{"formula": "monoclinic Ge₂Si", "sg": "C2/m", "case": "at a pressure of 8 GPa", "xc": "rVV10", "calculated band gap [eV]": 0.4}
{"formula": "tetragonal Pb₃Zn₃S₂Se₄", "sg": "P4mm", "xc": "r2SCAN", "density [g/cm³]": 6.780, "mean distance to the nearest neighbour [Å]": 2.530, "lattice constant a [Å]": 4.134, "lattice constant c [Å]": 17.16, "mean distance from the Zn site to its 6 nearest neighbours [Å]": 2.825}
{"formula": "Fe3PtPdNi", "sg": "Amm2", "case": "+1.6% uniaxial strain along [100], other dimensions held", "xc": "PBE", "density of states within about 0.4 eV of the Fermi level [states/eV per atom]": 0.807, "spin polarisation near the Fermi level [%]": -54.66, "largest spin moment on one atom [μB]": 2.941, "energy relative to the unstrained cell [meV/atom]": 3.074, "uniaxial stress, positive in tension [GPa]": 4.920}
{"formula": "tetragonal Sr₃Ti₂SnO₉", "sg": "P4/mmm", "case": "(001) biaxial strain, ε = +1.5%", "xc": "PBE", "mean electron mass [electron masses]": 0.67}